PBEsol run on K2SnMg2Te4 (C2/m, #12) finished: B_0 = 21 GPa
HSE06 run on CaIn4Sb2 (R-3m, #166) finished: calculated E_g = 0.0 eV
r²SCAN run on Si (Ia-3), at 6 GPa (remark: doubtful: differences from other cells or methods may come from unequal k-meshes, smearings or other settings) finished: lowest q = 0 optical phonon frequency ν_opt (minus sign if imaginary) = 168.5 cm-1
optB88-vdW run on Hf3Te2 (I4/mmm, #139) (remark: doubtful: it includes the strain energy of another functional's geometry) finished: ΔH_f = -0.6 eV atom⁻¹
PBEsol run on IrRuSi2 (Pmn2_1, #31) finished: electron-phonon resistivity at 300 K = 44 μΩ cm
PET-MAD-S 1.6 (machine-learned potential) run on CsNaLiTaS4 (I-4, #82) finished: ΔH_f = -1.4 eV atom⁻¹
HSE06 run on TiV (Pm-3m, #221) (remark: not the ground state; doubtful) finished: calculated E_g = 0.0 eV
PBEsol run on Rb4SnPbAs4 (I222, #23) finished: m_h* (harmonic average over directions) = 1.071 mₑ, polycrystalline shear modulus in the Voigt-Reuss-Hill approximation = 6.45 GPa, Young's modulus E in the Hill approximation = 17.32 GPa, highest Gamma-point phonon wavenumber of the calculated cell = 211.8 cm-1, excess enthalpy over a mechanical mixture of Ibam Rb2SnAs2 and Ibam Rb2PbAs2 = 0.880 meV/atom, ν_H = 0.343